Computed values

When oxygen adsorbed on a Re bilayer on Nb(110) is calculated with PET-MAD (a learned potential), the adsorption energy ΔE_O at θ = 1/4 ML is -5.34 eV, the O adsorption energy (θ = 1/4 → 1/2 ML) is -4.65 eV, the O adsorption energy (θ = 1/2 → 1 ML) is -3.77 eV and the perpendicular O vibrational frequency at 1/4 ML is 426 cm⁻¹.

We ran the mean of r2SCAN and BEEF-vdW on O<sub>2</sub> on an O-precovered Rh monolayer on Pt(111) (3/4 ML O) and found that its barrier to O<sub>2</sub> dissociation is 0.48 eV, its dissociative ΔE<sub>ads</sub> of O<sub>2</sub> is -2.91 eV and its surface work function φ prior to O<sub>2</sub> adsorption is 6.63 eV.

When a Σ3(112) grain boundary in Mo with S for its roomy atom, in a 2-fold cell is calculated with PET-MAD (a learned potential), the grain boundary segregation energy per defect is -0.856 eV and the excess volume V<sub>ex</sub> is 0.541 Å.

We ran DFT-r2SCAN on a Σ11(113) grain boundary in Cu with a vacancy at the tight site in a 2-fold supercell and found that its grain boundary segregation energy per defect is -0.0341 eV, its GB energy is 1.22 J/m^2, its excess volume V<sub>ex</sub> is 0.579 Å and its GB resistance-area product (RA) is 0.2157 fΩ m².